DFT results

rev-vdW-DF2 gives the reaction Si2H6* → 2 SiH3* on Ru/Si-terminated CsCl-type RuSi(110) precovered with 2.1 tmm per nm² (0.97 nm² cell, tmm: trimethylenemethane) a Si-Si distance in the transition state (breaking bond) of 3.14 Å, a magnitude of the transition state's imaginary frequency (rigid slab) of 287 cm-1, a net Bader charge on the adsorbate in the transition state of 0.13 e and a zero-point correction to the forward barrier of -0.03 eV. rev-vdW-DF2 predicts that Si3H8* ⟶ SiH3SiH2* + SiH3* on Ni/Si-terminated NiSi(111) with an iPr-amd areal density of 1.3 per nm² (1.54 nm² cell, iPr-amd: N,N'-diisopropylacetamidinate) (remark: the layer rearranges into a higher form than its reference, and a lower one may exist) has a Si-Si distance in the transition state (breaking bond) of 2.55 Å, a magnitude of the transition state's imaginary frequency (rigid slab) of 123 cm-1, a net Bader charge on the adsorbate in the transition state of -0.21 e and a zero-point correction to the forward barrier of -0.09 eV.